DFT results

Formula  Functional  Electron mean free path λ (300 K) [nm]
C15 Pt2Na  phonons alone in PBEsol, at 300 K  12.5